- ordered AlP0.75Sb0.25 (Cm, monoclinic), under +3.6% shear between [010] and [001]: LAK (remark: doubtful) hole effective mass mh* harmonically averaged over directions 0.312 m0
- ordered Hf0.5Zr0.5O2 (Pc, monoclinic), (001) biaxial strain, ε = -0.8%: GGA-PBE hole effective mass mh* harmonically averaged over directions 1.919 m0, E_strain 2.213 meV/atom, mean in-plane normal stress in the tension-positive convention -3.478 GPa
- Al6PAs5 (Pm), -4.5% biaxial strain in the (001) plane, other dimensions held: r²SCAN hole effective mass mh* harmonically averaged over directions 0.303 m0, E_strain 62.15 meV/atom, mean in-plane normal stress in the tension-positive convention -10.77 GPa
- W2Mo2Se3Te5 (P3m1), -1.6% biaxial strain in the (0001) plane: rev-vdW-DF2 (remark: doubtful) hole effective mass mh* harmonically averaged over directions 0.764 m0
- Tl5RbCl5Br (Pmmm), -0.8% biaxial strain in the (001) plane: GGA-PBE (remark: doubtful) hole effective mass mh* harmonically averaged over directions 0.502 m0
- Ti3SiO8 (C2/m), +1.6% biaxial strain in the (001) plane: GFN1-xTB (tight binding) hole effective mass mh* harmonically averaged over directions 0.932 m0, E_strain 4.794 meV/atom, mean in-plane normal stress in the tension-positive convention 5.349 GPa
- InAlN2 (P3m1), +3.6% shear strain between [1-100] and [0001]: PBE+D3 hole effective mass mh* harmonically averaged over directions 0.497 m0
- In2 N8 Sc5 Y1 (R3m, rhombohedral), uniaxial strain ε = +3% along [11-20]: r²SCAN hole effective mass mh* harmonically averaged over directions 0.496 m0, E_strain 10.89 meV/atom, stress along the uniaxial loading direction (positive for tension) 9.422 GPa
- La1 Na1 O6 Zr2 (Amm2, orthorhombic): GGA-PBE (remark: doubtful: the cell isn't fully relaxed) hole effective mass mh* harmonically averaged over directions 1.472 m0
- MgSn2O3, sheet, +4% uniaxial strain along a shortest lattice vector, other dimensions held: r²SCAN (remark: doubtful) hole effective mass mh* harmonically averaged over directions 8.286 m0
- Mo1 S1 Se1 (P63mc, hexagonal), uniaxial strain ε = -0.8% along [1-100]: PBE+D3(BJ) hole effective mass mh* harmonically averaged over directions 0.813 m0, E_strain 0.795 meV/atom, stress along the uniaxial loading direction (positive for tension) -1.604 GPa
- lead zirconate titanate 50/50 (P4mm, tetragonal), (001) plane strained biaxially by -3%, remaining dimensions unchanged: AM05 hole effective mass mh* harmonically averaged over directions 0.452 m0
- Ba1 La1 Li1 O6 Te1 (F-43m, cubic): GGA-PBEsol (remark: doubtful) hole effective mass mh* harmonically averaged over directions 1.222 m0
- ordered Ge0.5Si0.5S2 (I-4, tetragonal), (001) biaxial strain, ε = +1%: GGA-PBEsol (remark: doubtful) hole effective mass mh* harmonically averaged over directions 1.113 m0
- HgIn2Se4 (I-4): GGA-PBEsol hole effective mass mh* harmonically averaged over directions 0.156 m0
- Ba2BiTaSe6 (Fm-3m): GGA-PBE hole effective mass mh* harmonically averaged over directions 0.492 m0
- BaCaZr2O6 (Pmm2): GGA-PBE (remark: doubtful) hole effective mass mh* harmonically averaged over directions 1.882 m0
- Hf1 S8 Sn3 (C2/m, monoclinic), (100) biaxial strain, ε = +1.5%: PBE+D3(BJ) hole effective mass mh* harmonically averaged over directions 0.486 m0, E_strain 4.349 meV/atom, mean in-plane normal stress in the tension-positive convention 2.077 GPa
- O4 Sn3 Zn1 (P4mm, tetragonal): vdW-DF-cx hole effective mass mh* harmonically averaged over directions 0.946 m0
- zirconium(IV) silicate (Pmc21, orthorhombic): GGA-PBE (remark: doubtful) hole effective mass mh* harmonically averaged over directions 3.275 m0
- Au1 Cr1 S2 (R-3m, rhombohedral): GGA-PBEsol hole effective mass mh* harmonically averaged over directions 0.403 m0, highest spin moment of any atom 2.766 Bohr magnetons
- K1 Li1 O6 Ta2 (Pmm2, orthorhombic): LAK (remark: doubtful) hole effective mass mh* harmonically averaged over directions 1.706 m0
- Cd3 S1 Se2 (R3, rhombohedral), (0001) biaxial strain, ε = +3%: GLLB-SC hole effective mass mh* harmonically averaged over directions 0.320 m0
- Ga2 In2 S1 Se3 (P3m1, trigonal): PBE+D3(BJ) hole effective mass mh* harmonically averaged over directions 0.193 m0, G_VRH 16.55 GPa, VRH Young's modulus 41.73 GPa, second-order elastic constant C11 77.63 GPa, second-order elastic constant C12 22.76 GPa